First-principles data

DFT (r2SCAN) predicts that Br incorporated on the Te sublattice in CuSbTe (space group P213) (1 of 8 replaced) has a cell parameter a of 6.555 angstrom, a mean dopant-site bond length (CN = 4) of 2.861 angstrom and a ΔV_atom/V_atom of 0.245 %.
DFT (r2SCAN) predicts that TiMo8 (space group I4/mmm) has a mean density of states in a window of roughly ±0.4 eV centred on EF of 0.541 states/eV per atom.
OFR2 predicts that the (001) face of RhPt3In (space group Cmcm) (7.9 Å thin film) has a WF of 5.00 eV.
DFT (PBEsol) gives CrRu5 (space group Amm2) a V/N of 13.0 Å3/atom.
hybrid DFT (HSE06) predicts that a thin film exposing the (10-10) face of Sc2Co3Al (thickness: approx. 9 Å, indexing: ordered cell, substitution: Ir for outermost Co) (remark: doubtful) has a WF of 3.74 eV.
hybrid DFT (HSE06) predicts that ZrNi3Ge2Si2 (space group Pm) has a mean density of states in a window of roughly ±0.4 eV centred on EF of 0.306 states/eV per atom.
OFR2 gives Zr4In2N (space group I41/amd) a mean density of states in a window of roughly ±0.4 eV centred on EF of 0.609 states/eV per atom.
v2-sregTM predicts that a neutral Si-on-In antisite in a sheet of InSiS3 (30-atom simulation cell) has a net spin magnetic moment per cell of 1 Bohr magnetons and a largest local spin magnetic moment μ_spin of 0.233 Bohr magnetons.
hybrid DFT (HSE06) gives Hg incorporated on the Zn sublattice in Mg3Sc2Au2Zn (space group P-4m2) (1 of 4 replaced) a mean density of states in a window of roughly ±0.4 eV centred on EF of 0.409 states/eV per atom.
DFT (r2SCAN) gives Zr2Sn (space group P4/nmm) a cell parameter a of 4.136 angstrom, a cell parameter along the c axis of 8.069 angstrom, a theoretical density of 7.247 g/cc, a mean NN distance of 2.946 angstrom and a minimum interatomic distance of 2.924 angstrom.
DFT (PBEsol) gives the neutral H interstitial in trisilver phosphate (space group R3c) (32-atom simulation cell) a maximum atomic displacement in the host lattice of 0.951 angstrom.
DFT (PBEsol) gives a neutral Ir-site vacancy (site 2 of 2) in CrIr3 (space group Pmmn) (32-site supercell, μ_Cr at the Cr-rich limit) an E_f of 2.48 eV.
DFT (PBEsol) predicts that a neutral C-site vacancy in TiNb3CN3 (space group Pm-3m) (32-atom simulation cell) has a mean density of states in a window of roughly ±0.4 eV centred on EF of 0.454 states/eV per atom.
DFT (PBEsol) predicts that TaPd9Ga2 (space group I4/mmm) has a formation energy of -0.52 eV atom⁻¹.
SOGGA gives the (010) face of NaMn3O6 (space group C2/m) (8.4 Å thin film) an electron affinity (EA) of 4.35 eV.
AM05 gives P incorporated on the Se sublattice in wurtzite magnesium selenide (1 of 24 replaced) (remark: doubtful: it includes the strain energy of another functional's geometry) a substitution energy of 3.09 eV.
TM predicts that a neutral Sb vacancy in AgSnSb (space group F-43m) (24-atom cell, from the pure elements) (remark: doubtful: the cell isn't fully relaxed) has an E_f of 1.10 eV.
HSE12 gives W5Mo7 (space group C2/m) a theoretical band gap of 0.00 eV.
DFT (PBEsol) predicts that the neutral In self-interstitial in BaAu2In (space group R-3m) (32-atom host supercell, chemical potentials taken from the elemental phases) has an E_f of 0.28 eV.
DFT (PBEsol) gives V2MoPd (space group P4/mmm) a bulk modulus B of 219 GPa.
DFT (PBEsol) gives Y substituting for Sr (site 1 of 2) in Ba7Sr4Ca (space group P-3m1) (1 in 16) (remark: doubtful: the moment doesn't fit the electron count, so bands are partly filled on this k-mesh) a net spin magnetic moment per cell of 0.829 Bohr magnetons and a largest local spin magnetic moment μ_spin of 0.080 Bohr magnetons.
HSE12s gives Mn incorporated on the Co sublattice (site 2 of 2) in Co2NiCuAl4 (space group Pmm2) (1 of 8 replaced) a mean density of states in a window of roughly ±0.4 eV centred on EF of 0.242 states/eV per atom.
r²SCAN+SOC gives Lu substituting for Sr in BaSr2S3 (space group Immm) (1 in 10) (remark: doubtful: it includes the strain energy of another functional's geometry) a substitution energy of 1.20 eV.
DFT (r2SCAN) gives SrIr2Ge2 (space group I4/mmm) a cell parameter a of 4.200 angstrom and a cell parameter along the c axis of 10.80 angstrom.